Computed values

hydroxylated monoclinic HfO2(-111), with 2.3 terminal OH and 2.3 bridging OH per nm², F atom (bonded to Ti, and to Hf of the surface; one of 2 alike) of intact adsorbed TiF4, coverage 0.76 per nm² | r2SCAN ΔSCF on r2SCAN+rVV10 geometries (remark: its lab check passed, but had no case like this) | F 1s BE (vs. E_vac of the adsorbate-free surface, one-point calibration to experiment): 690.46 eV